DFT results

An In atom (with a share of the trapped electrons; neighbours O at 2.21, 2.23, 2.29 and 2.42 Å; nearest metal In at 3.22 Å; 1.77 Å from the defect) at an O vacancy (charge 0; the missing O was bonded to 4 In; nearest metals In at 1.8 Å, In at 2.1 Å, In at 2.4 Å, In at 2.6 Å and In at 3.8 Å) in amorphous In-Ga-Zn oxide (In:Ga:Zn = 3:1:1) was studied in r²SCAN (remark: a learned potential made the glass), where its sphere-projected s population difference for the same atom (defective minus defect-free) equals 0.13.
An In atom (with a share of the trapped electrons; neighbours O at 2.13, 2.17, 2.18 and 2.25 Å; nearest metal In at 3.07 Å; 1.74 Å from the defect) at an O vacancy (charge 0; the missing O was bonded to 4 In; nearest metals In at 1.7 Å, In at 2.2 Å, In at 2.4 Å, In at 2.8 Å and In at 3.3 Å) in amorphous ternary oxide containing indium and gallium in a mole ratio of 3 to 1 was studied in r²SCAN (remark: a learned potential made the glass; it may ionize in a larger cell), where its sphere-projected s population difference for the same atom (defective minus defect-free) equals 0.11.